the reaction (CH3)3CNH2* → (CH3)3CNH* + H* on Mo(321); RPBE//rev-vdW-DF2 (remark: not checked against measurements); ΔE<sub>rxn</sub> (species adsorbed separately) -1.19 eV
the reaction N2H4* → NH2NH* + H* on Ru(0001) precovered with 1.9 acac per nm², 1.59 nm² cell, acac: acetylacetonate; optB88-vdW//rev-vdW-DF2 (remark: not checked against measurements); ΔE<sub>rxn</sub> (species adsorbed separately) 0.11 eV
α-cristobalite SiO<sub>2</sub>(101) with a single-silanol surface concentration of 4.9 × 10¹⁴ cm⁻², reaction O-SiHCl2* + H → O-SiCl2* + H2 (hydrogen abstraction by a radical; following O-H* + SiHCl3 → O-SiHCl2* + HCl; the grafted Si is bonded to one O of the surface), in-plane supercell area of 1.63 nm²; HSE06-D3(BJ)//r2SCAN+rVV10 with a ωB97M-V cluster correction (remark: not checked against measurements); E<sub>rxn</sub> (non-interacting reactants to non-interacting products) -0.41 eV; reaction energy from isolated reactants to adsorbed products (before desorption) -0.49 eV; desorption energy of the gaseous byproduct 0.08 eV
formation of MoON* and H<sub>2</sub>O* from MoO(OH)N* and H* on the (001) facet of β-Mo<sub>2</sub>N terminated by both molybdenum and nitrogen; RPBE//rev-vdW-DF2 (remark: this method puts whole depositions too far uphill); ΔE<sub>rxn</sub> (species adsorbed separately) 1.44 eV